L10 CuNi, (101) surface plane | BEEF-vdW, on RPBE's structures | BEEF-vdW adsorption energy of COOH -0.93 eV | BEEF-vdW adsorption energy difference (COOH minus HCOO) 0.38 eV | BEEF-vdW adsorption energy of HCOO -1.31 eV
orthorhombic InCu2Ca [Pmma], (001) surface plane | BEEF-vdW, on RPBE's structures | BEEF-vdW adsorption energy of COOH -1.15 eV | BEEF-vdW adsorption energy difference (COOH minus HCOO) 1.61 eV | BEEF-vdW adsorption energy of HCOO -2.76 eV